| Compound | Space group | Case | Theory | Remark | Result |
|---|---|---|---|---|---|
| CaInCl3 | No. 63 | V_Cl^{×} (site 2 of 2), 30-atom cell | BEEF-vdW | - | total spin moment m_s of the cell 0.999 Bohr magnetons; maximum site-projected spin moment 0.099 Bohr magnetons |
| NbPtGe (010) surface | No. 62 | 9.8 Å film | r²SCAN | - | DOS near E_F (about ±0.2 eV) 0.662 states/eV per atom |
| orthorhombic perovskite CaVO3 (100) surface | - | 8.0 Å film | r²SCAN | - | mean nearest-neighbour distance 1.926 Å; geometric slab thickness excluding atomic radii 7.367 Å; shortest interatomic distance d_min 1.700 Å |
| NbW2S3Te3 | No. 8 | nanosheet, 1 layer | optB86b-vdW | doubtful | vacuum work function 5.07 eV |
| MnAl3 | - | slab model of the (100) surface, about 9 Å thick, with Ga for the outermost Al | PBEsol | - | DOS near E_F (about ±0.2 eV) 0.522 states/eV per atom; spin polarisation near the Fermi level -2.87 %; maximum site-projected spin moment 2.655 Bohr magnetons |
| Zr3Fe2Au (101) surface | No. 123 | 8.9 Å film | PBEsol | - | mean nearest-neighbour distance 2.605 Å; geometric slab thickness excluding atomic radii 7.256 Å; shortest interatomic distance d_min 2.424 Å |
| Li5CuO4 | C2/m | (100) surface, 6.7 Å film | PBEsol | - | surface energy γ 1.50 J/m2 |
| Pd5Ag2Te | No. 107 | V_Te^{×}, 32-atom cell, from the pure elements | PBEsol | - | formation energy E_f 2.76 eV |